Calculated properties

[DFT-HSE06] monoclinic Li2MgNb4O8 [P2/m]: computed band gap = 2.27 eV
[r2SCAN+rVV10] trigonal Cs5Sc2Te4 [P-3m1]: computed band gap = 0.00 eV
[DFT-HSE06] triclinic Rb2TeCl2F4 [P-1]: computed band gap = 5.20 eV
[DFT-HSE06] trigonal Ga2Ge2AsTe [P-3m1]: computed band gap = 0.61 eV